{"compound": "monoclinic Li2Cu2ThSe4", "space_group": "C2/m", "method": "r2SCAN meta-GGA", "electron effective mass along c [m_e]": 0.43, "electron effective mass along b [m_e]": 0.66, "effective electron mass along a* [m_e]": 22}